PBEsol gives the band of the Si-H stretch of SiH bonded to three Si (2 modes per cell) at the reacting site before the step SiH3Cl(g) → SiH3* + Cl* (at two bonded surface atoms (bare Si and bare Si)) on H-terminated Si(110) (apart from the reaction site) (cell covering 1.3 square nanometres) (remark: not checked against measurements; rough, from few k-points) an IR intensity per cell summed over both in-plane directions of 150 km/mol.